Calculated properties

* a-SiO₂ after densification, one H2O molecule, at one cell's bottleneck, in a ring of 10 Si and 10 O atoms, centred 2.01 Å from the nearest atom of the undisturbed glass, closest contact H to O 1.87 Å, at the transition state: r2SCAN+rVV10 (remark: the glass is a bond-switching model; a lower path may be missing) overall charge on the molecule by Bader partitioning 0.00 e, greatest distance between bonded atoms of the molecule 0.977 angstrom, maximum host-atom displacement 1.14 angstrom, glass strain energy 0.92 eV, residual E_strain (gas removed) 0.09 eV